Computed values

According to DFT (r2SCAN), AlTa₂Hf₄C₅ [P6̄2m, hexagonal] has a B0 of 226 GPa.
According to r²SCAN+rVV10, a cubic NaCl(100)/cubic LiBr(100) stack has an ideal work of separation (W_sep) of 0.484 J/m2, a minimum interfacial distance of 2.64 angstrom and an interfacial dipole of -1.30 eV.